First-principles data

We ran PBEsol ΔSCF on r2SCAN+rVV10 geometries on a surface Ti atom (bonded to H and 8 Si; level with the adsorbate-free surface's top heavy atom) beside intact adsorbed SiH3Cl on clean C54-TiSi2(001) (θ = 0.64 nm⁻²) (remark: its lab check passed, but had no case like this; the thin slab distorts; the surface is metastable, as it has a lower form; at best metastable, as a reacted form is lower) and found that its core-level Ti 2p3/2 binding-energy shift (relative to the substrate's own line) is 0.53 eV.
We ran RPBE ΔSCF on r2SCAN+rVV10 geometries on a surface Ti atom (bonded to 2 N, and to 3 O of the adsorbate; 1.4 Å above the adsorbate-free surface's top heavy atom) beside reacted O3 (split into HO2 (with H from the slab, on Ti) and O (on Ti)) on TiN(111), with a full layer of NH in the places of the next N (coverage 1.08 per nm²) (remark: its lab check passed, but had no case like this; an idealized termination; other products may be lower) and found that its core-level Ti 2p3/2 binding-energy shift (relative to the substrate's own line) is 0.43 eV.